Calculated properties

r2SCAN meta-GGA predicts that a Ga atom (bonded to 4 O; 2.32 Å from the defect) at an O vacancy with two H 2.7 and 4.2 Å away (charge +2; as one H on metal and a hydroxyl; the missing O was bonded to 3 Ga; the metals nearest to the vacant site are Ga at 2.0 Å, Ga at 2.1 Å, Ga at 2.4 Å, Ga at 2.8 Å and Ga at 3.4 Å) in amorphous ternary oxide containing gallium and zinc in a mole ratio of 5 to 1 (remark: such values missed their lab check; a learned potential made the glass) has a quadrupole coupling C_Q of ⁷¹Ga of -14.7 MHz and a field-gradient asymmetry η of 0.42.